1. ordered In0.5Ga0.5As (P3m1): DFT (LDA) (remark: doubtful: it includes the strain energy of another functional's geometry) energy of formation -0.23 eV per atom
2. Cd2O8Pb3 (C2/m): DFT (LDA) (remark: doubtful: it includes the strain energy of another functional's geometry) energy of formation -1.12 eV per atom
3. WAs2 (tungsten diarsenide) (Cmc21): DFT-PBEsol energy of formation -0.05 eV per atom
4. NbSe3Sn2Te3 (P3m1): hybrid DFT (HSE06) (remark: doubtful: it includes the strain energy of another functional's geometry) energy of formation -0.34 eV per atom
5. YC (yttrium monocarbide) (Cmcm): hybrid DFT (HSE06) energy of formation -0.03 eV per atom
6. OsS2Br12 (C2/m): r2SCAN+rVV10 (remark: doubtful: it includes the strain energy of another functional's geometry) energy of formation -0.34 eV per atom
7. AlAsBi3Ga3 (Pmm2): DFT-PBEsol energy of formation -0.01 eV per atom
8. Ba2O6ScSr (Fm-3m): revTPSS (remark: doubtful: it includes the strain energy of another functional's geometry) energy of formation -2.23 eV per atom
9. TiTaIrNi5 (Pmm2): hybrid DFT (HSE06) energy of formation -0.43 eV per atom
10. Cs2I6InLu (P4/mmm): hybrid DFT (HSE06) (remark: doubtful: it includes the strain energy of another functional's geometry) energy of formation -1.39 eV per atom
11. BaFeLaO6Sb (Cm): DFT-PBEsol energy of formation -2.28 eV per atom
12. Ag5AuCu2 (P1): MACE-MPA-0 (machine-learned potential) energy of formation 0.03 eV per atom